Relaxed structures from a DFT study of interstitial O near the interface of SiO2 on 4H-SiC(11-20)

They can include metastable forms and reference structures, such as a clean host or a free molecule. Learned potentials proposed many of the starting structures, and made any amorphous part.

A periodic cell (C160H8O115Si212), relaxed in HSE06:
495
Lattice="10.6618 10.0772 0 -10.6618 10.0772 0 0.455 0.5969 26.1351" pbc="T T T"
C 8.106 12.196 0.547
C -4.236 9.51 0.646
C 6.422 9.518 0.62
Si -7.858 10.226 0.648
Si 2.803 10.226 0.63
C -7.847 12.147 0.631
C -2.551 12.182 0.551
C 2.829 12.15 0.591
Si 4.579 5.18 0.741
C -6.109 7.074 0.673
C 4.556 7.069 0.675
Si -4.316 7.615 0.688
Si 6.348 7.617 0.68
Si -2.538 10.278 0.741
Si 8.121 10.29 0.735
Si 4.572 15.263 0.736
Si 1.018 2.63 0.791
C 0.935 4.526 0.793
C -4.326 4.596 0.837
Si -0.737 5.349 0.808
C -0.606 7.217 0.757
C -9.578 9.512 0.773
C 1.082 9.51 0.759
Si 1.027 12.71 0.777
Si -4.324 12.797 0.795
Si 6.332 12.804 0.782
C 0.938 14.606 0.793
C -4.319 14.668 0.846
Si -0.735 15.429 0.805
C -0.608 17.299 0.758
Si 1.181 7.667 0.902
Si 1.179 17.746 0.91
Si 0.126 0.169 2.239
Si -1.644 2.727 2.154
C -3.385 7.101 2.239
C 7.275 7.106 2.237
Si -1.61 7.767 2.248
C -6.983 9.611 2.212
C 3.675 9.613 2.202
C -1.639 9.652 2.246
C 9.016 9.656 2.244
Si -5.21 10.221 2.179
Si 0.132 10.245 2.233
Si 5.45 10.222 2.166
Si -6.965 12.74 2.209
Si 3.698 12.741 2.191
Si -1.637 12.802 2.151
Si -1.613 17.847 2.248
C 0.113 2.052 2.277
C 3.687 4.547 2.254
C -1.634 4.617 2.284
Si -3.41 5.22 2.325
Si 1.914 5.158 2.298
Si -6.94 7.709 2.262
Si 3.723 7.708 2.26
C -5.201 12.109 2.277
C 0.123 12.128 2.269
C 5.461 12.11 2.264
C 3.685 14.624 2.251
C -1.631 14.694 2.283
Si 1.914 15.235 2.3
Si -3.407 15.3 2.329
C 1.988 7.028 2.383
C 1.988 17.104 2.388
C -4.302 9.613 3.736
C 6.356 9.614 3.729
C 2.793 12.133 3.742
C -2.528 12.162 3.729
C 8.129 12.162 3.728
Si 1.01 2.677 3.802
C -4.315 4.568 3.821
C 1.017 4.558 3.823
Si -0.75 5.211 3.815
Si 4.58 5.198 3.788
C -6.046 7.095 3.783
C -0.742 7.111 3.793
C 4.615 7.097 3.782
Si -4.28 7.729 3.775
Si 1.038 7.717 3.83
Si 6.381 7.73 3.774
C -9.634 9.606 3.773
C 1.03 9.606 3.77
Si -7.861 10.241 3.758
Si 2.801 10.242 3.752
Si -2.533 10.27 3.769
Si 8.125 10.27 3.767
C -7.871 12.132 3.753
Si -4.31 12.757 3.794
Si 1.013 12.754 3.799
Si 6.348 12.755 3.788
C -4.311 14.647 3.826
C 1.017 14.635 3.826
Si -0.749 15.288 3.816
Si 4.578 15.273 3.788
C -0.744 17.189 3.793
Si 1.037 17.794 3.833
Si 0.13 0.166 5.311
C 0.123 2.056 5.327
Si -1.649 2.691 5.294
C -1.646 4.578 5.332
C 3.687 4.572 5.314
Si -3.421 5.206 5.339
Si 1.914 5.202 5.337
C -3.406 7.102 5.315
C 7.255 7.103 5.316
Si -6.962 7.721 5.311
Si -1.637 7.732 5.32
Si 3.7 7.723 5.311
C -6.973 9.61 5.296
C -1.648 9.623 5.304
C 3.688 9.611 5.293
C 9.012 9.623 5.303
Si -5.199 10.243 5.289
Si 0.132 10.244 5.31
Si 5.461 10.242 5.285
C -5.201 12.135 5.322
C 0.126 12.133 5.327
C 5.458 12.134 5.316
Si -6.979 12.759 5.297
Si -1.646 12.769 5.296
Si 3.682 12.758 5.292
C 3.685 14.648 5.319
C -1.644 14.655 5.336
Si -3.418 15.284 5.344
Si 1.913 15.278 5.342
Si -1.638 17.809 5.321
C 1.925 7.097 5.351
C 1.924 17.173 5.353
Si 4.578 5.206 6.843
C -6.076 7.099 6.841
C 4.586 7.1 6.841
Si -4.304 7.727 6.843
Si 6.358 7.727 6.845
C -9.644 9.614 6.848
C -4.312 9.616 6.831
C 1.018 9.616 6.849
C 6.348 9.615 6.83
Si -7.867 10.243 6.834
Si 2.795 10.244 6.833
Si 8.123 10.249 6.839
Si -2.537 10.25 6.84
C -7.872 12.137 6.831
C -2.539 12.143 6.837
C 2.79 12.138 6.829
C 8.119 12.142 6.833
Si 1.013 2.685 6.859
C -4.314 4.574 6.863
C 1.018 4.573 6.861
Si -0.754 5.209 6.857
C -0.747 7.105 6.853
Si 1.028 7.727 6.867
Si -4.315 12.764 6.858
Si 1.014 12.763 6.862
Si 6.344 12.762 6.852
C -4.31 14.653 6.871
C 1.019 14.65 6.871
Si -0.753 15.286 6.862
Si 4.576 15.282 6.851
C -0.748 17.182 6.854
Si 1.028 17.803 6.869
C 0.118 2.063 8.395
Si -1.656 2.69 8.376
C -1.649 4.578 8.379
C 3.685 4.574 8.363
Si -3.422 5.209 8.388
Si 1.911 5.208 8.386
C -3.413 7.104 8.376
C 1.918 7.104 8.394
C 7.249 7.103 8.381
Si -6.969 7.724 8.37
Si -1.64 7.731 8.382
Si 3.693 7.727 8.372
C -6.98 9.612 8.369
C -1.651 9.62 8.376
C 3.68 9.614 8.37
C 9.009 9.618 8.374
Si -5.206 10.247 8.372
Si 5.455 10.245 8.371
Si 10.784 10.248 8.383
Si 0.124 10.251 8.386
C -5.209 12.142 8.393
C 0.121 12.143 8.402
C 5.451 12.139 8.386
Si -6.986 12.763 8.366
Si -1.653 12.768 8.382
Si 3.675 12.762 8.368
C -1.644 14.655 8.389
C 3.683 14.651 8.383
Si -3.417 15.287 8.4
Si 1.911 15.284 8.399
C 1.918 17.179 8.396
Si -1.64 17.807 8.384
Si 1.003 2.689 9.935
C -4.313 4.577 9.919
C 1.013 4.577 9.912
Si -0.758 5.211 9.904
Si 4.577 5.207 9.887
C -6.072 7.099 9.89
C -0.743 7.107 9.912
C 4.588 7.1 9.895
Si -4.3 7.731 9.905
Si 1.027 7.734 9.922
Si 6.362 7.727 9.913
C -9.655 9.62 9.921
C -4.321 9.622 9.909
C 1.008 9.625 9.925
C 6.341 9.617 9.91
Si -7.879 10.242 9.904
Si 2.786 10.245 9.907
Si 8.115 10.247 9.908
Si -2.544 10.252 9.909
C -7.885 12.132 9.889
C -2.549 12.145 9.918
C 2.78 12.137 9.894
C 8.11 12.141 9.91
Si -4.324 12.769 9.936
Si 1.007 12.769 9.945
Si 6.336 12.765 9.926
C -4.308 14.657 9.939
C 1.023 14.656 9.936
Si -0.752 15.288 9.916
Si 4.579 15.283 9.913
C -0.743 17.182 9.914
Si 1.027 17.807 9.924
Si -1.672 2.692 11.445
C -1.655 4.58 11.425
C 3.674 4.563 11.383
Si -3.421 5.212 11.444
Si 1.908 5.216 11.432
C -3.386 7.109 11.43
C 1.924 7.109 11.447
C 7.275 7.106 11.444
Si -6.962 7.716 11.414
Si -1.617 7.742 11.446
Si 3.699 7.72 11.425
C -6.989 9.605 11.438
C -1.66 9.629 11.442
C 3.673 9.608 11.441
C 8.999 9.622 11.44
Si -5.227 10.257 11.441
Si 5.438 10.252 11.445
Si -7.006 12.759 11.415
Si 3.664 12.761 11.421
C 3.694 14.642 11.445
C -1.636 14.659 11.447
C 1.927 17.183 11.448
C 0.098 2.078 11.492
Si 0.115 10.265 11.466
Si 10.772 10.258 11.458
C 5.438 12.145 11.467
C -5.227 12.152 11.479
C 0.104 12.163 11.507
Si -1.667 12.773 11.455
Si -3.414 15.288 11.48
Si 1.932 15.289 11.463
Si -1.616 17.814 11.45
Si -0.753 5.238 12.929
Si 4.559 5.17 12.903
C -6.016 7.041 12.883
C 4.642 7.042 12.899
Si -4.285 7.746 12.937
C -7.941 12.108 12.896
C 2.731 12.118 12.898
Si -0.695 15.312 12.944
Si 0.998 2.725 13.037
C -4.293 4.578 12.998
C 1.016 4.622 12.971
C -0.715 7.121 12.988
Si 6.379 7.737 12.958
Si 1.07 7.759 12.995
C -4.363 9.635 12.967
C 0.995 9.63 12.998
C 6.298 9.63 12.978
Si -7.908 10.232 12.965
Si -2.586 10.236 12.971
Si 2.765 10.24 12.974
Si 8.076 10.227 12.971
C -2.586 12.133 12.987
C 8.074 12.125 12.976
Si -4.341 12.775 13.038
Si 6.322 12.772 13.018
C 1.092 14.703 13.03
Si 4.592 15.242 12.987
C -0.709 17.193 12.986
Si 1.069 17.825 12.996
C 0.99 19.7 12.99
Si 1.017 12.806 13.056
C -4.309 14.658 13.056
Si -1.699 2.738 14.42
C 3.549 4.497 14.358
C -1.651 4.619 14.447
Si -6.808 7.692 14.377
Si 3.871 7.697 14.414
C -1.684 9.568 14.449
C 8.984 9.554 14.447
Si -7.115 12.684 14.417
Si 3.565 12.685 14.417
Si -1.672 12.816 14.424
C -1.584 14.691 14.438
Si -3.393 5.315 14.473
Si 1.879 5.353 14.482
C -3.414 7.175 14.487
C 2.072 7.225 14.517
C 7.251 7.158 14.519
Si -1.654 7.713 14.508
C -6.958 9.534 14.46
C 3.712 9.544 14.469
Si -5.23 10.227 14.545
Si 0.029 10.22 14.503
Si 10.69 10.221 14.491
C 5.351 12.137 14.544
Si -3.331 15.373 14.529
C 2.073 17.293 14.513
Si -1.641 17.774 14.514
C 0.047 2.046 14.573
Si 5.446 10.245 14.565
C -5.313 12.13 14.564
C 0.067 12.115 14.591
C 3.725 14.586 14.57
Si 1.999 15.413 14.576
H 8.492 9.935 15.349
O 4.378 4.982 15.394
H -2.176 9.944 15.353
H 2.873 12.18 15.618
O -5.912 7.286 15.717
H -7.767 12.229 15.662
O -4.238 5.028 15.84
O 0.917 5.074 15.758
O -0.992 6.932 15.836
O 4.781 7.433 15.776
O -7.614 9.496 15.767
O -4.475 9.488 15.805
O 3.019 9.522 15.755
O 6.261 9.547 15.815
O 5.476 12.784 15.84
O 0.981 15.135 15.808
O -0.946 16.997 15.828
O 0.555 19.546 15.842
Si -0.682 5.325 15.882
Si 1.776 8.423 15.945
O 0.53 9.454 15.857
O -2.2 12.427 15.943
O 8.446 12.426 15.943
O -5.078 12.675 15.891
Si -0.625 15.39 15.888
Si 1.782 18.495 15.94
O 0.324 2.442 15.96
Si -4.38 7.845 15.96
Si 6.326 7.904 15.984
O 0.333 12.504 15.986
Si 4.987 14.368 15.97
O -3.818 14.95 16.039
Si -5.233 14.239 16.296
Si -0.985 2.819 16.916
Si -0.982 12.894 16.932
O -1.074 4.436 17.188
O -1.031 14.511 17.197
O 1.707 7.638 17.345
O 1.676 17.697 17.328
O -3.753 7.542 17.431
O 6.988 7.542 17.426
O 4.369 14.684 17.414
O -5.878 14.489 17.71
O -0.983 2.089 18.319
O -1.061 12.177 18.343
Si 1.755 7.805 18.946
Si 7.23 8.088 18.945
Si -3.521 8.157 18.926
Si 1.771 17.841 18.929
O -2.062 8.873 19.002
O 8.654 8.871 19.003
Si 4.574 14.343 18.97
O -7.309 8.002 19.182
O 5.91 8.982 19.224
O -4.814 9.113 19.173
O 3.327 8.045 19.26
O 0.634 8.914 19.332
O 3.943 12.913 19.274
Si -5.951 14.272 19.271
O 6.142 14.314 19.324
O 0.676 18.954 19.364
O -6.334 12.75 19.541
O 3.82 10.449 19.593
O -7.075 10.372 19.732
O 1.418 6.489 19.832
O -4.458 14.532 19.766
O 1.457 16.51 19.806
Si -1.308 2.114 19.896
Si -6.266 9.008 19.877
Si 4.444 9.019 19.887
Si -1.325 12.204 19.932
O 3.831 15.417 19.894
O 3.656 5.17 19.955
Si -0.812 9.21 20
Si -0.77 19.284 20.011
O -3.515 7.096 20.139
O -3.331 17.087 20.144
Si 3.335 11.804 20.241
O 7.806 12.504 20.183
O 1.841 2.181 20.28
O 1.736 11.982 20.283
O -2.847 12.546 20.314
O -0.94 10.744 20.444
O 9.787 10.751 20.427
Si -7.288 11.793 20.383
Si 6.901 13.752 20.638
O -0.463 3.218 20.705
O -0.422 13.288 20.707
Si 2.435 5.723 20.84
Si 2.525 15.756 20.774
Si -3.675 13.768 20.944
Si 1 3.055 21.342
O -2.917 4.877 21.287
Si 1.046 13.026 21.305
O -0.889 8.419 21.398
O -6.057 8.609 21.423
O 1.84 14.426 21.357
O -0.884 18.519 21.418
O 1.633 4.521 21.538
O 4.593 8.694 21.459
Si -3.483 6.355 21.578
O -2.802 14.948 21.59
Si -3.421 16.44 21.628
O 3.764 11.855 21.793
O 5.841 13.322 21.754
O -6.909 11.789 21.943
O 3.053 6.643 22.019
O -4.753 13.273 22.009
O 3.039 16.656 22.022
O 5.696 6.403 22.134
O -4.979 6.351 22.204
Si -6.242 7.343 22.406
Si 4.441 7.39 22.399
O -2.521 7.002 22.701
Si 5.027 12.296 22.675
O 1.011 2.324 22.797
Si -1.632 8.34 22.82
Si -5.626 12.2 22.811
O 1.032 12.391 22.801
O -2.547 17.167 22.768
Si -1.634 18.485 22.838
O 5.929 11.023 23.02
O 8.048 9.644 23.143
O -4.736 10.903 23.069
O -2.613 9.568 23.157
O -6.269 7.878 23.926
O 4.432 7.872 23.936
O -0.507 8.258 23.987
Si -3.419 10.696 23.98
Si 7.221 10.767 23.952
O -2.576 12.084 23.976
O 8.099 12.127 23.97
O 4.535 12.997 24.032
O -0.499 18.381 23.989
O -0.6 3.787 24.089
O -0.621 13.831 24.075
Si 0.874 3.136 24.187
O -6.126 12.872 24.172
Si 0.864 13.211 24.18
O 2.25 4.003 24.375
O 2.224 14.103 24.366
O -3.056 4.568 24.464
O -3.063 14.619 24.488
Si -1.996 3.322 24.786
Si -2.009 13.365 24.788
Si 3.644 13.744 25.133
Si 3.642 3.642 25.185
Si -6.7 8.345 25.398
Si 3.97 8.34 25.398
Si -0.356 8.966 25.425
O -4.159 10.445 25.428
O 6.501 10.474 25.402
Si -0.347 19.063 25.435
Si -2.89 5.793 25.536
O -3.21 7.412 25.491
O 7.456 7.4 25.497
O -6.787 9.982 25.509
O 3.88 9.977 25.499
Si -2.883 15.858 25.543
O 4.334 5.069 25.562
O 0.963 9.948 25.555
O -1.517 10.094 25.551
O 9.16 10.116 25.555
O 0.772 12.524 25.647
O 4.323 15.166 25.553
O 0.978 20.033 25.566
O 0.772 2.447 25.653
O -1.284 5.645 25.712
O 2.48 7.74 25.72
H 6.019 12.968 25.748
O -1.274 15.718 25.705
O 2.475 17.819 25.728
H -4.633 12.953 25.766
H 1.912 5.518 26.054
H 1.917 15.603 26.058

A periodic cell (C160H8O115Si212, charge -2), relaxed in HSE06:
495
Lattice="10.6618 10.0772 0 -10.6618 10.0772 0 0.455 0.5969 26.1351" pbc="T T T"
C -2.544 12.169 0.549
C -4.251 9.506 0.63
Si -7.871 10.23 0.635
Si 2.805 10.226 0.632
C -7.839 12.155 0.607
C 2.839 12.15 0.604
C 8.1 12.2 0.567
Si 4.635 5.195 0.696
C -6.106 7.073 0.677
C 4.559 7.092 0.659
Si -4.315 7.613 0.683
Si 6.364 7.648 0.724
C 6.413 9.549 0.684
Si -2.551 10.284 0.735
Si -4.308 12.877 0.725
C -4.284 14.73 0.722
Si 4.577 15.264 0.741
Si 1.028 2.637 0.801
C 0.938 4.532 0.806
Si -0.732 5.349 0.813
C -0.607 7.215 0.766
C -9.592 9.515 0.76
C 1.08 9.512 0.766
Si 8.118 10.297 0.772
Si 1.037 12.72 0.786
Si 6.332 12.804 0.801
C 0.948 14.611 0.802
Si -0.742 15.43 0.774
C -0.619 17.302 0.766
C -4.321 4.596 0.851
Si 1.178 7.669 0.914
Si 1.156 17.75 0.895
Si -1.642 12.812 2.132
Si 0.124 0.17 2.235
Si -1.64 2.73 2.158
C 3.701 4.562 2.234
C -3.385 7.105 2.241
Si 3.73 7.712 2.246
Si -1.611 7.771 2.25
C -6.984 9.622 2.204
C 3.675 9.619 2.21
C -1.646 9.653 2.247
Si -5.21 10.245 2.157
Si 5.451 10.234 2.195
Si 0.126 10.252 2.232
C -5.181 12.133 2.24
Si 3.701 12.747 2.2
Si -6.944 12.758 2.183
Si -3.417 15.309 2.23
Si -1.616 17.848 2.247
C 0.119 2.057 2.288
C -1.63 4.621 2.294
Si -3.406 5.225 2.331
Si 1.932 5.164 2.296
C 7.275 7.121 2.278
Si -6.944 7.718 2.257
C 9.019 9.663 2.277
C 0.124 12.134 2.274
C 5.46 12.122 2.289
C 3.688 14.631 2.259
C -1.632 14.699 2.265
Si 1.914 15.245 2.297
C 1.992 7.035 2.393
C 1.986 17.115 2.382
C -4.304 9.623 3.728
Si -7.857 10.251 3.749
C -7.86 12.143 3.744
C -2.523 12.168 3.725
C 8.133 12.17 3.743
Si 1.02 2.683 3.803
C -4.31 4.576 3.833
C 1.025 4.565 3.829
Si -0.741 5.216 3.819
Si 4.593 5.201 3.767
C -6.046 7.104 3.784
C -0.74 7.116 3.798
C 4.617 7.103 3.783
Si -4.281 7.74 3.77
Si 1.042 7.722 3.832
Si 6.387 7.733 3.786
C -9.628 9.613 3.776
C 1.028 9.611 3.774
C 6.356 9.622 3.756
Si 2.8 10.246 3.751
Si -2.534 10.28 3.763
Si 8.127 10.274 3.783
C 2.793 12.139 3.752
Si -4.305 12.773 3.763
Si 1.012 12.762 3.798
Si 6.352 12.764 3.799
C 1.017 14.642 3.828
C -4.299 14.658 3.791
Si -0.756 15.293 3.796
Si 4.581 15.282 3.789
C -0.74 17.194 3.8
Si 1.038 17.799 3.827
Si 0.137 0.17 5.311
C 0.131 2.062 5.337
Si -1.642 2.696 5.3
C -1.639 4.584 5.343
C 3.696 4.578 5.315
Si -3.414 5.214 5.343
Si 1.923 5.206 5.34
C -3.404 7.11 5.317
C 7.26 7.107 5.329
Si -6.959 7.729 5.309
Si -1.634 7.739 5.32
Si 3.704 7.726 5.304
C -6.969 9.618 5.296
C -1.647 9.629 5.306
C 3.688 9.617 5.298
C 9.018 9.628 5.319
Si 0.133 10.25 5.309
Si 5.464 10.248 5.294
Si -5.195 10.253 5.279
C -5.193 12.143 5.31
C 0.128 12.139 5.332
C 5.461 12.142 5.33
Si -6.97 12.766 5.286
Si -1.646 12.775 5.287
Si 3.684 12.765 5.295
C -1.64 14.661 5.331
C 3.689 14.655 5.325
Si -3.417 15.288 5.314
Si 1.914 15.285 5.339
Si -1.633 17.812 5.321
C 1.927 7.102 5.357
C 1.929 17.18 5.355
Si 4.584 5.209 6.845
C -6.072 7.105 6.846
C 4.589 7.104 6.841
Si -4.3 7.734 6.842
Si 6.364 7.73 6.843
C -4.309 9.621 6.832
C 6.353 9.62 6.839
Si -7.86 10.249 6.834
Si 2.797 10.249 6.832
Si -2.534 10.256 6.838
Si 8.129 10.253 6.846
C -7.863 12.143 6.833
C -2.535 12.148 6.837
C 2.794 12.143 6.836
C 8.127 12.148 6.846
Si -4.312 12.769 6.844
Si 1.022 2.689 6.864
C -4.306 4.581 6.873
C 1.028 4.578 6.875
Si -0.746 5.214 6.864
C -0.744 7.11 6.859
Si 1.032 7.731 6.868
C -9.636 9.62 6.855
C 1.02 9.62 6.852
Si 1.017 12.768 6.86
Si 6.35 12.769 6.858
C -4.305 14.656 6.857
C 1.025 14.656 6.874
Si -0.75 15.29 6.854
Si 4.582 15.288 6.854
C -0.741 17.186 6.859
Si 1.034 17.808 6.869
C 0.128 2.068 8.409
Si -1.647 2.694 8.385
C -1.638 4.582 8.395
C 3.693 4.577 8.386
Si -3.413 5.214 8.395
Si 1.919 5.21 8.4
C -3.408 7.109 8.381
C 1.922 7.106 8.399
C 7.256 7.106 8.377
Si -6.963 7.729 8.373
Si -1.635 7.734 8.385
Si 3.697 7.728 8.366
C -6.975 9.617 8.377
C -1.649 9.623 8.38
C 3.684 9.617 8.373
C 9.017 9.622 8.384
Si 5.46 10.25 8.37
Si -5.201 10.251 8.371
Si 0.127 10.254 8.384
C -5.202 12.144 8.389
C 0.124 12.147 8.404
C 5.458 12.145 8.394
Si -6.979 12.766 8.369
Si -1.65 12.771 8.378
Si 3.681 12.767 8.37
C -1.639 14.659 8.388
C 3.692 14.656 8.391
Si -3.414 15.288 8.383
Si 1.917 15.288 8.4
C 1.925 17.184 8.402
Si -1.633 17.809 8.383
Si 0.132 20.329 8.389
Si 1.014 2.692 9.949
C -4.3 4.581 9.932
C 1.03 4.579 9.941
Si -0.743 5.212 9.921
Si 4.586 5.207 9.916
C -6.067 7.102 9.899
C -0.739 7.107 9.919
C 4.594 7.101 9.888
Si -4.294 7.732 9.91
Si 1.032 7.733 9.924
Si 6.368 7.731 9.899
C -9.646 9.625 9.931
C -4.317 9.622 9.914
C 1.01 9.626 9.925
C 6.346 9.621 9.907
Si -7.869 10.246 9.913
Si 2.788 10.247 9.905
Si -2.541 10.252 9.911
Si 8.123 10.251 9.913
C -7.874 12.138 9.901
C -2.544 12.146 9.92
C 2.784 12.14 9.897
C 8.12 12.146 9.925
Si -4.319 12.768 9.929
Si 1.011 12.771 9.944
Si 6.344 12.769 9.931
C -4.302 14.655 9.923
C 1.03 14.658 9.94
Si -0.744 15.29 9.913
Si 4.587 15.286 9.922
C -0.733 17.184 9.916
Si 1.036 17.81 9.929
C -3.381 7.109 11.437
C 1.928 7.107 11.45
C 7.284 7.107 11.418
Si -6.955 7.717 11.426
Si 3.702 7.717 11.408
C -1.658 9.625 11.447
C 3.674 9.608 11.44
C 9.008 9.626 11.447
Si -5.219 10.255 11.449
Si 5.439 10.257 11.432
Si -6.994 12.76 11.429
Si 3.666 12.763 11.424
C -1.627 14.66 11.445
Si -3.405 15.288 11.447
Si -1.608 17.816 11.447
C 0.111 2.083 11.512
Si -1.659 2.693 11.462
C -1.627 4.581 11.453
C 3.696 4.565 11.453
Si -3.404 5.212 11.459
Si 1.93 5.212 11.471
Si -1.612 7.738 11.453
C -6.983 9.607 11.453
Si 0.115 10.263 11.462
C -5.218 12.147 11.476
C 5.442 12.149 11.469
C 0.106 12.162 11.504
Si -1.663 12.772 11.455
C 3.697 14.644 11.457
Si 1.931 15.292 11.471
C 1.934 17.185 11.459
Si 0.122 20.338 11.47
C -6.009 7.04 12.897
C 4.648 7.04 12.869
Si -4.276 7.743 12.947
Si 6.381 7.745 12.915
C -7.926 12.116 12.911
C 2.726 12.118 12.897
C -4.283 4.574 13.01
C 1.082 4.622 13.043
Si -0.711 5.229 12.967
Si 4.598 5.164 12.992
C -0.708 7.112 12.994
Si 1.069 7.746 12.997
C -4.358 9.634 12.983
C 0.99 9.624 12.993
C 6.301 9.635 12.955
Si -7.894 10.236 12.987
Si -2.579 10.229 12.979
Si 2.753 10.239 12.967
Si 8.081 10.231 12.974
C -2.579 12.127 12.99
C 8.083 12.127 12.993
Si -4.333 12.769 13.03
Si 6.329 12.769 13.021
C -4.284 14.651 12.998
C 1.082 14.704 13.041
Si 4.598 15.24 13
Si -0.71 15.314 12.956
C -0.703 17.196 12.988
Si 1.079 17.825 13.009
C 1.001 19.7 13.003
Si 1.017 2.724 13.064
Si 1.011 12.807 13.052
Si -1.685 2.726 14.448
C 7.259 7.169 14.447
Si -6.798 7.688 14.396
Si 3.845 7.692 14.355
Si -7.089 12.683 14.432
Si 3.563 12.679 14.416
Si -1.686 12.816 14.436
C -1.627 4.605 14.474
Si -3.375 5.3 14.487
C -3.397 7.16 14.49
C 2.069 7.21 14.51
Si -1.636 7.695 14.521
C -6.945 9.53 14.485
C 3.697 9.532 14.454
C -1.675 9.555 14.458
C 8.985 9.561 14.453
Si 0.032 10.223 14.496
Si 5.425 10.235 14.527
Si 10.697 10.215 14.504
C 5.347 12.127 14.533
C -1.627 14.696 14.458
Si -3.376 15.389 14.465
C 2.081 17.291 14.533
Si -1.646 17.784 14.503
C 0.062 2.035 14.596
C 3.729 4.508 14.581
Si 1.993 5.33 14.586
Si -5.214 10.227 14.576
C -5.303 12.129 14.566
C 0.059 12.123 14.583
C 3.723 14.579 14.583
Si 1.992 15.412 14.59
H -2.166 9.933 15.362
H 8.491 9.932 15.358
H -7.786 12.174 15.628
H 2.878 12.162 15.616
O -5.894 7.273 15.729
O 4.749 7.279 15.676
O -4.232 5.004 15.844
O 0.963 5.051 15.81
O -0.963 6.904 15.84
O -7.602 9.487 15.791
O -4.455 9.466 15.822
O 0.561 9.47 15.841
O 3.053 9.48 15.767
O 6.185 9.492 15.768
O 5.478 12.76 15.834
O -4.219 15.09 15.823
O 0.954 15.148 15.81
O -0.968 17.009 15.823
Si -0.644 5.294 15.913
Si 6.278 7.849 15.889
Si 1.78 8.409 15.941
O -5.194 12.782 15.861
Si -0.652 15.405 15.893
O 0.561 19.536 15.85
O 0.336 2.416 15.988
Si -4.355 7.821 15.965
O -2.198 12.427 15.961
O 8.461 12.407 15.969
O 0.337 12.522 15.968
Si 4.993 14.344 15.981
Si -5.663 14.377 15.986
Si 1.791 18.489 15.973
Si -0.966 12.904 16.936
Si -0.97 2.771 16.963
O -1.043 4.397 17.215
O -1.063 14.522 17.194
O 6.937 7.532 17.299
O 1.626 7.602 17.314
O 4.411 4.663 17.426
O -3.681 7.474 17.401
O 4.381 14.639 17.427
O 1.695 17.713 17.369
O -0.94 12.193 18.345
O -0.975 2.01 18.351
Si 1.701 7.755 18.922
Si 6.986 7.952 18.869
Si -3.48 8.058 18.918
O -2.073 8.867 18.997
Si -6.226 14.302 18.977
Si 4.584 14.328 18.995
Si 1.668 17.856 18.986
O -4.827 8.913 19.144
O 5.824 9.071 19.11
O -7.072 12.945 19.079
O 3.271 8.016 19.161
O 8.511 8.398 19.159
O -7.466 8.187 19.322
O 0.602 8.874 19.34
O 3.999 12.884 19.32
O 6.146 14.347 19.363
O 0.466 18.839 19.38
O -4.731 14.036 19.465
O 3.705 10.404 19.594
O 6.453 6.685 19.696
O -6.679 10.54 19.67
O 1.352 6.418 19.774
Si 4.378 8.98 19.83
O 1.454 16.472 19.804
O 3.696 5.294 19.908
Si -6.239 9.036 19.907
Si 9.259 11.981 19.915
Si -1.277 12.231 19.926
O 3.82 15.428 19.868
Si -0.833 9.212 20.007
O -3.398 6.995 20.122
O 7.739 12.458 20.117
Si -7.358 11.855 20.214
O -2.799 12.603 20.204
Si -0.964 18.977 20.174
Si 3.335 11.779 20.265
O 1.747 12.02 20.282
O 9.445 10.483 20.391
O -0.94 10.753 20.428
O -8.956 11.809 20.401
Si 6.893 13.706 20.654
Si -3.747 13.796 20.722
O -0.526 2.922 20.806
Si 2.377 5.63 20.77
O -0.399 13.297 20.752
Si 2.532 15.761 20.783
O -2.991 15.14 21.165
O 1.653 4.286 21.292
O -2.905 4.801 21.337
Si 1.073 13.038 21.337
Si -3.819 16.54 21.282
Si 0.974 2.816 21.355
O -0.938 8.446 21.413
O 4.471 8.577 21.387
O 1.877 14.432 21.396
O -6.038 8.65 21.457
Si -3.442 6.297 21.584
O -0.81 18.281 21.601
O 7.515 7.831 21.677
O -6.795 12.151 21.689
O 3.776 11.793 21.811
O 5.834 13.269 21.766
O 2.859 6.56 22.013
O -4.559 13.346 22.019
O 3.071 16.672 22.009
O 5.463 6.24 22.134
O -4.955 6.366 22.166
Si 4.273 7.304 22.372
Si -6.216 7.356 22.408
O -2.49 6.95 22.712
Si 5.037 12.236 22.703
Si -5.579 12.348 22.717
Si -1.676 8.337 22.838
O 1.096 12.366 22.814
O 1.054 2.254 22.873
Si -1.911 18.136 22.889
O -4.802 10.979 23.038
O 5.922 10.966 23.066
O -2.729 9.508 23.163
O 7.993 9.466 23.379
O -2.373 16.675 23.553
O -6.243 7.86 23.937
O 4.301 7.857 23.89
O -0.532 8.278 23.987
Si -3.495 10.697 23.955
Si 7.212 10.672 24.013
O -2.551 12.003 23.994
O 8.067 12.072 23.983
O 4.534 12.976 24.039
O -0.611 13.746 24.045
O -0.57 18.356 23.998
O -0.626 3.737 24.081
O -6.164 12.958 24.076
Si 0.857 3.118 24.216
Si 0.882 13.186 24.191
O 2.205 4.028 24.384
O 2.233 14.096 24.381
O -3.058 4.542 24.481
O -3.06 14.501 24.498
Si -2.022 3.266 24.784
Si -2.003 13.318 24.786
Si 3.654 13.734 25.141
Si -2.683 16.06 25.057
Si 3.629 3.677 25.153
Si -6.703 8.34 25.401
Si 3.953 8.335 25.383
Si -0.358 8.964 25.433
O -4.2 10.414 25.412
Si -0.388 19.049 25.388
Si -2.88 5.773 25.544
O -3.207 7.393 25.495
O -6.799 9.974 25.505
O 3.854 9.976 25.489
O 6.468 10.527 25.486
O 4.293 5.103 25.552
O 7.577 7.545 25.622
O 0.962 9.945 25.562
O -1.523 10.071 25.569
O 9.192 10.17 25.611
O 4.339 15.157 25.556
O 0.978 20.003 25.556
O 0.758 2.449 25.687
O -1.272 5.64 25.713
O 2.465 7.735 25.737
O 0.796 12.513 25.664
O -1.193 15.662 25.652
O 2.482 17.806 25.735
H -4.649 12.924 25.76
H 6.009 12.98 25.771
H 1.916 5.522 26.068
H 1.927 15.601 26.064
